Computed values

non-crystalline InGaZnO4, O atom (bonded to 1 In, 2 Ga and 1 Zn; 2.83 Å from the defect) at interstitial H (charge -1; as H on metal; nearest metals In at 1.9 Å, In at 1.9 Å, Ga at 2.8 Å, Ga at 2.8 Å and Zn at 3.2 Å) by LAK on r2SCAN geometries (remark: such values missed their lab check; a learned potential made the glass; usually not the lowest form at this charge; includes a lasting rearrangement of the glass) -> quadrupole coupling C_Q of ¹⁷O -2.41 MHz